Relaxed structures from a DFT study of Hf(cyclo[CCHCHCHCH])CpCl2 adsorbed on Si-terminated HfSi(210) (axes b < c < a)

They can include metastable forms and reference structures, such as a clean host or a free molecule. Learned potentials proposed many of the starting structures, and made any amorphous part.

A slab (C10Cl2H9Hf49Si48), relaxed in rev-vdW-DF2 with the first 40 atoms held:
118
Lattice="14.6273 0 0 -0.3528 14.6231 0 0 0 25" pbc="T T F"
Si 0.354 1.42 6
Si 6.852 2.216 6
Si 11.236 5.076 6
Si 3.107 5.872 6
Si 7.491 8.732 6
Si 13.99 9.527 6
Si 3.746 12.387 6
Si 10.244 13.183 6
Hf 12.425 0.544 6.156
Hf 2.293 3.295 6.156
Hf 8.68 4.2 6.156
Hf 13.176 6.951 6.156
Hf 4.935 7.856 6.156
Hf 9.431 10.607 6.156
Hf 1.19 11.512 6.156
Hf 5.686 14.262 6.156
Hf 9.094 0.878 6.669
Hf 13.59 3.629 6.669
Hf 5.349 4.534 6.669
Hf 9.845 7.285 6.669
Hf 1.604 8.19 6.669
Hf 6.1 10.94 6.669
Hf 12.486 11.846 6.669
Hf 2.355 14.596 6.669
Si 4.535 1.957 6.825
Si 11.034 2.753 6.825
Si 0.79 5.613 6.825
Si 7.289 6.409 6.825
Si 11.673 9.269 6.825
Si 3.543 10.065 6.825
Si 7.928 12.925 6.825
Si -0.201 13.721 6.825
Si 4.901 0.217 8.543
Si 9.285 3.077 8.543
Si 1.156 3.873 8.543
Si 5.54 6.732 8.543
Si 12.038 7.528 8.543
Si 1.795 10.388 8.543
Si 8.293 11.184 8.543
Si 12.677 14.044 8.543
Hf 11.24 4.944 8.739
Hf 2.982 5.864 8.747
Hf 7.488 8.595 8.742
Hf 0.329 1.302 8.784
Hf 6.722 2.204 8.759
Hf 13.851 9.519 8.758
Hf 3.746 12.253 8.759
Hf 10.117 13.176 8.764
Hf 11.659 1.63 9.243
Hf 3.389 2.552 9.242
Hf 7.902 5.28 9.207
Hf 14.261 6.217 9.191
Hf 4.171 8.937 9.242
Hf 0.423 12.587 9.242
Hf 6.786 13.518 9.245
Si 9.054 0.788 9.346
Si 5.31 4.443 9.348
Si 1.571 8.106 9.331
Hf 10.535 9.863 9.276
Si 2.265 14.561 9.349
Si 9.76 7.251 9.36
Si 6.02 10.901 9.351
Si 12.458 11.76 9.396
Si 13.496 3.622 9.474
Hf 4.818 0.217 11.185
Hf 9.278 2.968 11.165
Hf 1.135 3.834 11.175
Si 10.009 5.563 11.172
Hf 5.559 6.643 11.172
Hf 1.818 10.306 11.183
Hf 8.213 11.207 11.183
Hf 12.702 13.996 11.189
Hf 11.932 7.489 11.289
Si -0.08 8.382 11.335
Si 6.348 9.238 11.324
Si 10.8 12.079 11.348
Si 7.385 1.068 11.362
Si 13.842 1.978 11.438
Si 3.67 4.729 11.364
Si 2.601 12.892 11.364
Hf 1.497 0.601 11.629
Hf 6.013 3.312 11.612
Hf 2.323 7.011 11.579
Hf 4.897 11.571 11.622
Hf 9.405 14.319 11.62
Hf 8.614 7.897 11.717
Si -0.127 6.038 11.833
Hf 13.143 10.605 11.762
Si 11.525 1.649 12.047
Si 7.751 5.263 12.001
Si 10.514 9.741 12.019
Si 0.29 12.619 12.046
Si 3.431 2.401 12.066
Hf 12.333 4.442 12.063
Si 4.044 8.976 12.064
Si 6.816 13.373 12.067
C 11.887 6.353 13.656
H 9.848 5.368 13.873
C 10.927 5.284 13.964
C 13.158 5.771 14.075
H 14.082 6.336 14.19
Cl 8.645 7.97 14.257
Cl 12.982 10.242 14.279
Hf 11.155 8.404 14.42
C 11.59 4.152 14.476
C 12.986 4.436 14.514
H 11.121 3.222 14.789
H 13.773 3.764 14.852
H 12.211 6.128 16.472
H 13.541 8.475 16.542
H 9.584 6.655 16.605
C 11.766 7.114 16.558
C 10.383 7.391 16.633
C 12.463 8.345 16.595
C 11.502 9.39 16.739
C 10.22 8.802 16.755
H 9.274 9.331 16.831
H 11.718 10.452 16.805

A slab (C10Cl2H9Hf49Si48), relaxed in rev-vdW-DF2 with the first 40 atoms held:
118
Lattice="14.6273 0 0 -0.3528 14.6231 0 0 0 25" pbc="T T F"
Si 0.354 1.42 6
Si 6.852 2.216 6
Si 11.236 5.076 6
Si 3.107 5.872 6
Si 7.491 8.732 6
Si 13.99 9.527 6
Si 3.746 12.387 6
Si 10.244 13.183 6
Hf 12.425 0.544 6.156
Hf 2.293 3.295 6.156
Hf 8.68 4.2 6.156
Hf 13.176 6.951 6.156
Hf 4.935 7.856 6.156
Hf 9.431 10.607 6.156
Hf 1.19 11.512 6.156
Hf 5.686 14.262 6.156
Hf 9.094 0.878 6.669
Hf 13.59 3.629 6.669
Hf 5.349 4.534 6.669
Hf 9.845 7.285 6.669
Hf 1.604 8.19 6.669
Hf 6.1 10.94 6.669
Hf 12.486 11.846 6.669
Hf 2.355 14.596 6.669
Si 4.535 1.957 6.825
Si 11.034 2.753 6.825
Si 0.79 5.613 6.825
Si 7.289 6.409 6.825
Si 11.673 9.269 6.825
Si 3.543 10.065 6.825
Si 7.928 12.925 6.825
Si -0.201 13.721 6.825
Si 4.901 0.217 8.543
Si 9.285 3.077 8.543
Si 1.156 3.873 8.543
Si 5.54 6.732 8.543
Si 12.038 7.528 8.543
Si 1.795 10.388 8.543
Si 8.293 11.184 8.543
Si 12.677 14.044 8.543
Hf 10.114 13.175 8.736
Hf 0.355 1.282 8.758
Hf 6.724 2.206 8.758
Hf 11.232 4.944 8.754
Hf 2.973 5.861 8.752
Hf 7.491 8.6 8.768
Hf 13.856 9.513 8.758
Hf 3.753 12.254 8.754
Hf 11.66 1.618 9.234
Hf 3.386 2.555 9.236
Hf 7.916 5.274 9.243
Hf 14.273 6.21 9.241
Hf 4.171 8.936 9.225
Hf 10.529 9.857 9.228
Hf 0.425 12.593 9.246
Si 13.507 3.589 9.344
Si 5.311 4.446 9.341
Si 1.569 8.1 9.348
Si 12.464 11.753 9.335
Hf 6.799 13.514 9.306
Si 2.275 14.552 9.346
Si 9.08 0.785 9.408
Si 9.762 7.241 9.355
Si 6.016 10.897 9.398
Hf 4.797 0.249 11.182
Hf 9.294 3.012 11.191
Hf 1.067 3.877 11.183
Hf 5.556 6.641 11.178
Hf 11.953 7.535 11.183
Hf 1.798 10.289 11.179
Hf 8.222 11.188 11.23
Si 10.838 12.008 11.193
Hf 12.712 13.956 11.184
Si 7.378 1.137 11.26
Si 2.592 12.89 11.309
Si 13.839 1.928 11.363
Si 3.64 4.738 11.35
Si 10.091 5.589 11.368
Si -0.105 8.382 11.367
Si 6.352 9.23 11.374
Hf 1.493 0.596 11.611
Hf 5.996 3.353 11.61
Hf 12.378 4.25 11.616
Hf 2.241 6.97 11.62
Hf 8.64 7.92 11.632
Hf 13.163 10.637 11.609
Hf 4.853 11.539 11.777
Hf 9.405 14.237 11.876
Si 11.53 1.685 11.993
Si 3.403 2.418 12.049
Si 4.014 8.879 11.983
Si 10.581 9.723 12.039
Si 7.779 5.299 12.065
Si 14.292 6.055 12.057
Si 0.279 12.607 12.066
Si 6.655 13.433 12.078
H 8.688 11.566 13.588
C 8.915 12.647 13.608
C 7.892 13.706 13.668
C 8.958 0.277 14.1
C 10.147 13.184 14.078
H 8.524 1.263 14.24
H 11.074 12.632 14.215
H 3.826 0.301 14.282
Cl 4.235 11.319 14.259
H 6.212 1.519 14.377
C 9.944 14.553 14.378
Hf 5.956 13.002 14.731
H 11.055 0.607 14.765
C 4.584 0.152 15.051
C 5.844 0.802 15.108
Cl 7.175 11.486 16.091
C 4.14 13.902 16.17
C 6.533 0.331 16.258
H 3.299 13.254 16.404
H 7.533 0.619 16.57
C 5.34 14.02 16.919
H 5.589 13.466 17.819

A slab (C10Cl2H9Hf49Si48), relaxed in rev-vdW-DF2 with the first 40 atoms held:
118
Lattice="14.6273 0 0 -0.3528 14.6231 0 0 0 25" pbc="T T F"
Si 0.354 1.42 6
Si 6.852 2.216 6
Si 11.236 5.076 6
Si 3.107 5.872 6
Si 7.491 8.732 6
Si 13.99 9.527 6
Si 3.746 12.387 6
Si 10.244 13.183 6
Hf 12.425 0.544 6.156
Hf 2.293 3.295 6.156
Hf 8.68 4.2 6.156
Hf 13.176 6.951 6.156
Hf 4.935 7.856 6.156
Hf 9.431 10.607 6.156
Hf 1.19 11.512 6.156
Hf 5.686 14.262 6.156
Hf 9.094 0.878 6.669
Hf 13.59 3.629 6.669
Hf 5.349 4.534 6.669
Hf 9.845 7.285 6.669
Hf 1.604 8.19 6.669
Hf 6.1 10.94 6.669
Hf 12.486 11.846 6.669
Hf 2.355 14.596 6.669
Si 4.535 1.957 6.825
Si 11.034 2.753 6.825
Si 0.79 5.613 6.825
Si 7.289 6.409 6.825
Si 11.673 9.269 6.825
Si 3.543 10.065 6.825
Si 7.928 12.925 6.825
Si -0.201 13.721 6.825
Si 4.901 0.217 8.543
Si 9.285 3.077 8.543
Si 1.156 3.873 8.543
Si 5.54 6.732 8.543
Si 12.038 7.528 8.543
Si 1.795 10.388 8.543
Si 8.293 11.184 8.543
Si 12.677 14.044 8.543
Hf 11.238 4.939 8.745
Hf 10.109 13.177 8.748
Hf 0.353 1.29 8.757
Hf 6.72 2.221 8.75
Hf 2.979 5.861 8.764
Hf 7.491 8.598 8.755
Hf 13.854 9.526 8.761
Hf 3.741 12.254 8.754
Hf 11.663 1.625 9.23
Hf 3.393 2.557 9.246
Hf 7.913 5.276 9.211
Hf 14.271 6.21 9.237
Hf 4.167 8.933 9.241
Hf 10.527 9.868 9.249
Hf 0.42 12.59 9.248
Hf 6.783 13.514 9.211
Si 9.766 7.244 9.34
Si 1.569 8.106 9.348
Si 6.013 10.898 9.348
Si 2.267 14.555 9.343
Si 9.06 0.793 9.381
Si 13.504 3.599 9.393
Si 5.321 4.451 9.405
Si 12.447 11.765 9.352
Hf 4.792 0.218 11.171
Si 7.352 1.039 11.216
Hf 1.091 3.895 11.189
Hf 5.543 6.672 11.175
Hf 11.959 7.561 11.179
Hf 1.805 10.303 11.185
Hf 8.196 11.203 11.178
Hf 12.726 13.947 11.17
Si 13.893 1.943 11.319
Si 10.084 5.604 11.272
Si 10.772 12.067 11.344
Hf 9.241 2.991 11.357
Si 3.659 4.738 11.377
Si -0.1 8.399 11.366
Si 6.341 9.249 11.368
Si 2.591 12.889 11.36
Hf 1.507 0.595 11.617
Hf 2.267 6.994 11.622
Hf 8.636 7.943 11.594
Hf 13.14 10.653 11.626
Hf 4.863 11.559 11.614
Hf 6.04 3.326 11.794
Hf 12.346 4.265 11.786
Hf 9.356 14.302 11.775
Si 11.574 1.595 11.911
Si 7.768 5.403 11.991
Si 14.316 6.086 12.035
Si 6.741 13.369 11.991
Si 3.405 2.412 12.067
Si 4.021 8.959 12.06
Si 10.555 9.739 12.061
Si 0.282 12.604 12.071
H 7.384 1.392 13.841
C 7.555 2.464 13.882
C 8.88 3.076 13.973
Cl 11.788 4.48 14.229
Hf 10.844 2.024 14.349
C 6.544 3.385 14.268
Cl 9.017 14.51 14.263
C 8.58 4.439 14.369
H 13.716 0.327 14.504
H 5.517 3.122 14.537
H 9.325 5.216 14.526
C 7.198 4.618 14.566
H 6.709 5.535 14.894
C 13.021 0.797 15.198
H 13.798 2.885 15.341
C 13.067 2.14 15.642
H 11.25 13.766 15.665
C 11.912 0.173 15.812
C 11.984 2.348 16.541
C 11.263 1.129 16.644
H 11.752 3.276 17.06
H 10.383 0.951 17.259

A slab (C10Cl2H9Hf49Si48), relaxed in rev-vdW-DF2 with the first 40 atoms held:
118
Lattice="14.6273 0 0 -0.3528 14.6231 0 0 0 25" pbc="T T F"
Si 0.354 1.42 6
Si 6.852 2.216 6
Si 11.236 5.076 6
Si 3.107 5.872 6
Si 7.491 8.732 6
Si 13.99 9.527 6
Si 3.746 12.387 6
Si 10.244 13.183 6
Hf 12.425 0.544 6.156
Hf 2.293 3.295 6.156
Hf 8.68 4.2 6.156
Hf 13.176 6.951 6.156
Hf 4.935 7.856 6.156
Hf 9.431 10.607 6.156
Hf 1.19 11.512 6.156
Hf 5.686 14.262 6.156
Hf 9.094 0.878 6.669
Hf 13.59 3.629 6.669
Hf 5.349 4.534 6.669
Hf 9.845 7.285 6.669
Hf 1.604 8.19 6.669
Hf 6.1 10.94 6.669
Hf 12.486 11.846 6.669
Hf 2.355 14.596 6.669
Si 4.535 1.957 6.825
Si 11.034 2.753 6.825
Si 0.79 5.613 6.825
Si 7.289 6.409 6.825
Si 11.673 9.269 6.825
Si 3.543 10.065 6.825
Si 7.928 12.925 6.825
Si -0.201 13.721 6.825
Si 4.901 0.217 8.543
Si 9.285 3.077 8.543
Si 1.156 3.873 8.543
Si 5.54 6.732 8.543
Si 12.038 7.528 8.543
Si 1.795 10.388 8.543
Si 8.293 11.184 8.543
Si 12.677 14.044 8.543
Hf 6.716 2.211 8.743
Hf 7.491 8.594 8.749
Hf 0.349 1.288 8.755
Hf 11.232 4.946 8.759
Hf 2.973 5.876 8.751
Hf 13.861 9.517 8.764
Hf 3.747 12.254 8.754
Hf 10.11 13.181 8.759
Hf 11.656 1.623 9.246
Hf 3.391 2.548 9.219
Hf 14.274 6.212 9.247
Hf 4.171 8.93 9.206
Hf 10.525 9.868 9.235
Hf 0.421 12.591 9.242
Hf 6.782 13.521 9.245
Si 9.055 0.795 9.35
Si 13.501 3.589 9.346
Hf 7.909 5.28 9.267
Si 6.021 10.898 9.341
Si 12.451 11.762 9.349
Si 2.268 14.554 9.348
Si 5.31 4.452 9.373
Si 9.758 7.25 9.383
Si 1.575 8.106 9.401
Hf 4.806 0.233 11.177
Hf 9.319 2.983 11.178
Hf 1.049 3.874 11.172
Si 3.616 4.693 11.231
Hf 11.967 7.548 11.185
Hf 1.79 10.328 11.174
Hf 8.216 11.209 11.18
Hf 12.687 13.96 11.184
Si 7.383 1.083 11.325
Si 10.125 5.593 11.332
Si 6.35 9.255 11.311
Si 13.825 1.923 11.361
Hf 5.508 6.64 11.367
Si -0.092 8.392 11.376
Si 10.784 12.055 11.36
Si 2.596 12.905 11.369
Hf 1.475 0.596 11.613
Hf 12.382 4.252 11.619
Hf 13.15 10.651 11.621
Hf 4.891 11.596 11.594
Hf 9.397 14.307 11.622
Hf 5.987 3.319 11.73
Hf 8.621 7.914 11.749
Hf 2.282 6.978 11.778
Si 3.362 2.407 12.012
Si 7.82 5.249 11.999
Si 4.01 9.061 11.952
Si 10.569 9.747 12.037
Si 11.514 1.638 12.067
Si 14.283 6.065 12.067
Si 0.276 12.617 12.063
Si 6.813 13.39 12.058
H 3.581 5.067 13.855
C 3.737 6.144 13.905
C 5.051 6.778 13.91
Cl 6.021 3.329 14.251
C 2.752 7.065 14.339
Cl 8.454 7.745 14.275
C 4.782 8.133 14.357
H 5.546 8.9 14.489
Hf 6.85 5.746 14.556
H 1.718 6.819 14.594
C 3.417 8.296 14.626
H 2.932 9.217 14.949
H 7.924 3.655 16.724
H 9.151 6.057 16.737
H 5.258 4.089 16.797
C 7.435 4.626 16.766
C 6.029 4.855 16.799
C 8.078 5.883 16.771
C 5.805 6.25 16.83
C 7.069 6.89 16.801
H 7.239 7.963 16.803
H 4.838 6.745 16.851
